- ZrTiCu2 (space group Pmma, No. 51): DFT-PBE formation energy -0.06 eV/atom
- YHfZr3AlN2 (space group P3m1, No. 156): SevenNet-0 (machine-learned potential) formation energy -1.03 eV/atom
- Mo6GaP (space group Pm-3): PET-OMAD-S (machine-learned potential) formation energy -0.24 eV/atom
- Sn2Ge5C (space group P3m1, No. 156): MACE-MPA-0 (machine-learned potential) formation energy 0.29 eV/atom
- Ru4PbSi3 (space group R3, No. 146): RPBE formation energy -0.17 eV/atom
- InAl2P2As (space group Imm2, No. 44): PET-MAD-S 1.6 (machine-learned potential) formation energy -0.57 eV/atom
- Mg4Ta2Se9 (space group P-3c1, No. 165): DFT (r2SCAN) (remark: doubtful: it includes the strain energy of another functional's geometry) formation energy -1.08 eV/atom
- In2HfTaSi2 (space group P-3m1): SevenNet-0 (machine-learned potential) formation energy 0.16 eV/atom
- YScGa6N8 (space group C2/m, No. 12): SevenNet-0 (machine-learned potential) formation energy -0.49 eV/atom
- TiMoTe4 (space group P-6m2, No. 187): rev-vdW-DF2 formation energy -0.40 eV/atom
- IrCoSi2 (space group Pmn2_1, No. 31): DFT (r2SCAN) (remark: doubtful: it includes the strain energy of another functional's geometry) formation energy -0.56 eV/atom
- Pd2In7Sn3 (space group P3m1): DFT-PBEsol formation energy -0.14 eV/atom
- Pt5InAs (space group P4/mmm): DFT-PBEsol formation energy -0.35 eV/atom
- TiMoN2 (space group P3m1, No. 156): DFT-PBE formation energy -0.93 eV/atom
- TiPtS2Se2 (space group P-3m1): rev-vdW-DF2 formation energy -0.88 eV/atom
- InGaAlP3 (space group Imm2, No. 44): PET-OMat-S (machine-learned potential) formation energy -0.41 eV/atom
- EuNiPdAl9 (space group P-6m2): SevenNet-l3i5 (machine-learned potential) formation energy -0.42 eV/atom
- InAsSTe2, two-dimensional structure: PET-OMat-S (machine-learned potential) formation energy -0.07 eV/atom
- AlBP2 (space group C2/m, No. 12): DFT (r2SCAN) (remark: doubtful: it includes the strain energy of another functional's geometry) formation energy -0.27 eV/atom
- BiAs3Se2Te4 (space group Imm2, No. 44): revPBE formation energy 0.07 eV/atom
- AlTaO4 (space group P2/c, No. 13): DFT-PBE (remark: doubtful: it includes the strain energy of another functional's geometry) formation energy -2.87 eV/atom
- TaNbS8 (space group P422, No. 89): MACE-MPA-0 (machine-learned potential) formation energy -0.55 eV/atom
- BaHgFeAs2 (space group F222): DFT (r2SCAN) (remark: doubtful: it includes the strain energy of another functional's geometry) formation energy -0.42 eV/atom
- InAlSb2 (space group P-4m2, No. 115): RPBE formation energy -0.16 eV/atom
- TiGe (space group P-3m1, No. 164): DFT (LDA) (remark: doubtful: it includes the strain energy of another functional's geometry) formation energy 0.13 eV/atom
- Ge4SnSe5 (space group I4/mmm, No. 139): WC (remark: doubtful: it includes the strain energy of another functional's geometry) formation energy -0.32 eV/atom
- WMo3O12, two-dimensional structure: DFT-PBE (remark: doubtful: it includes the strain energy of another functional's geometry) formation energy -1.93 eV/atom
- V2SSeTe2 (space group Cm, No. 8): rVV10 formation energy -0.52 eV/atom
- WMo2 (space group P-3m1): PET-OMat-S (machine-learned potential) formation energy -0.01 eV/atom
- Ti3Ir3GeSi2 (space group P-62m, No. 189): PET-OMat-S (machine-learned potential) formation energy -0.86 eV/atom
- NaBa2LaTi4O12 (space group P4/mmm, No. 123): DFT-PBE formation energy -3.05 eV/atom
- Co2CS (space group Pmn21): PET-OMat-S (machine-learned potential) formation energy 0.09 eV/atom